Simulation summary

revPBE0 run on HNZr (F-43m) finished: calculated band gap Eg = 3.45 eV
HISS run on Cd2Hg2Se5Zn (R3m) finished: calculated minimum direct band gap = 0.931 eV